Simulation summary

GaN, Fe$_{\mathrm{Ga}}$–P$_{\mathrm{N}}$ pair, charge 0, spin 5/2, about C3v symmetry, nucleus: Ga with 3 N at 1.93 to 1.94 Å and 1 P at 2.22 Å, 3.69 Å from the atom with the most spin, mean of 3 alike by hybrid DFT (HSE06) (remark: the isotropic part lacks core polarization) -> ⁶⁹Ga isotropic hyperfine coupling 4.76 MHz, ⁶⁹Ga anisotropic hyperfine parameter b (A∥ = a + 2b) 1.32 MHz